Calculated properties

DFT (LDA) run on Y3Zr2N4 (P-3m1), neutral Zr vacancy, 36-atom cell finished: N(E) within ~0.4 eV of E_F = 0.447 states/eV per atom
MS-B86bl run on Ga2Al4Zn2Fe (Amm2) finished: N(E) within ~0.4 eV of E_F = 0.409 states/eV per atom
r2SCAN-L run on Pt4Ag5 (I4/mmm), neutral Pt vacancy, 27-atom cell, Ag-rich (remark: doubtful: it includes the strain energy of another functional's geometry) finished: defect formation energy = 0.68 eV
DFT-r2SCAN run on Ga2Al4N3As3 (P3m1), Hg substituting for Al (next to 4 As), 1 in 12 finished: lattice parameter a = 3.534 Å, unit cell dimension c = 18.02 Å, avg. dopant–NN distance (4 neighbors) = 2.535 Å, relative change in volume per atom = 0.211 %
DFT-PBEsol run on Ga2CaSr2P4 (P1) finished: heat of formation = -0.89 eV atom⁻¹
r2SCAN+D3(BJ) run on VSiTe (P4/nmm), two-dimensional structure, 3-layer slab finished: N(E) within ~0.2 eV of E_F = 0.563 states/eV per atom
r2SCAN+SOC run on Zn5Ag2Ir (C2/m), neutral interstitial N (N_i), 32-atom supercell finished: N(E) within ~0.4 eV of E_F = 0.267 states/eV per atom
N12 run on In2Cu7FeMg2 (P2_1), middle impurity pair (remark: doubtful: it includes the strain energy of another functional's geometry) finished: pair binding energy (negative = bound) = -0.031 eV
TM run on SnRh6Sb (Fm-3m), substitutional In on the Sn site (InSn), substituted fraction x = 1/4 (remark: doubtful: it includes the strain energy of another functional's geometry) finished: substitution energy = 0.79 eV
DFT-r2SCAN run on Rh5Lu2B4 (Fmmm) finished: N(E) within ~0.4 eV of E_F = 0.294 states/eV per atom
HSE12s run on Na6OTe2 (P-3m1), (10-10) facet, 5.9-Å-thick slab finished: computed minimum direct energy gap = 1.520 eV
HSE06+D3 run on Au2MgF8 (C2/m) finished: computed minimum direct energy gap = 3.859 eV